Computed values

1. In2Ga2Al2P3Sb2As in P1: PBEsol formation energy referenced to the R3 phases of In<sub>4</sub>Al<sub>2</sub>P<sub>3</sub>Sb<sub>2</sub>As and Ga<sub>4</sub>Al<sub>2</sub>P<sub>3</sub>Sb<sub>2</sub>As 26.07 meV per atom